First-principles data

formula, symmetry, functional, result, lab value
HgPo, Fm-3m, r²SCAN+rVV10, crystallographic density Dx 11.41 g/cc; energy relative to competing phases 56 meV per atom; E_coh per atom 1.58 eV/atom; DOS at EF 0.60 per eV per atom, density 11.1 g/cm³ (halite type)
Ba2AuScO6, Fm-3m, DFT-r2SCAN, crystallographic density Dx 7.41 g/cc; energy relative to competing phases 1 meV per atom; E_coh per atom 5.17 eV/atom, -
Ba2Li2P, R-3m, DFT-r2SCAN, crystallographic density Dx 3.15 g/cc; energy relative to competing phases 98 meV per atom; E_coh per atom 2.69 eV/atom; DOS at EF 0.48 per eV per atom, -
ThTeF2, P4/nmm, r²SCAN+D4, crystallographic density Dx 7.25 g/cc; energy relative to competing phases -21 meV per atom, -
ThLi2N2, P-3m1, r²SCAN+rVV10, crystallographic density Dx 7.05 g/cc; energy relative to competing phases -110 meV per atom; E_coh per atom 5.08 eV/atom, ThLi2N2 (P-3): density 6.98 g/cm³ (X-ray density)
ScTbCl6, P4_2nm, r²SCAN+rVV10, crystallographic density Dx 3.23 g/cc; energy relative to competing phases 40 meV per atom, -
GdKBr4, P2/m, r²SCAN+rVV10, crystallographic density Dx 3.98 g/cc; energy relative to competing phases 74 meV per atom; E_coh per atom 3.89 eV/atom, -
brannerite-type V2ZnO6, -, r²SCAN+rVV10, crystallographic density Dx 4.51 g/cc; energy relative to competing phases -18 meV per atom; E_coh per atom 5.55 eV/atom, "V2ZnO6 (C2): density 4.38 g/cm³ (single crystal, X-ray density)"
NiPrGe, I4_1md, DFT-PBEsol, crystallographic density Dx 7.57 g/cc; DOS at EF 0.78 per eV per atom, -
Zr2CSb2, P-3m1, DFT-r2SCAN, crystallographic density Dx 6.59 g/cc; E_coh per atom 5.50 eV/atom; DOS at EF 0.289 per eV per atom, -
Rh5Nb, P-62m, DFT-PBE, crystallographic density Dx 11.53 g/cc; energy relative to competing phases 40 meV per atom; E_coh per atom 6.25 eV/atom; DOS at EF 1.27 per eV per atom, -
BaCeN2, P63/mmc, r²SCAN+rVV10, crystallographic density Dx 6.95 g/cc; energy relative to competing phases -117 meV per atom; E_coh per atom 5.39 eV/atom, -
RbBr2F, P4/nmm, DFT-r2SCAN, crystallographic density Dx 3.63 g/cc; energy relative to competing phases 21 meV per atom, -
InLiO2, R-3m, DFT-r2SCAN, crystallographic density Dx 5.86 g/cc; energy relative to competing phases 17 meV per atom; E_coh per atom 4.33 eV/atom, -
Ti3Pb2Ba2O10, Fmm2, r²SCAN+rVV10, crystallographic density Dx 7.21 g/cc; energy relative to competing phases 31 meV per atom; E_coh per atom 6.11 eV/atom, -
La2ThSi4, P6/mmm, r²SCAN+rVV10, crystallographic density Dx 6.01 g/cc; E_coh per atom 5.44 eV/atom; DOS at EF 0.88 per eV per atom, -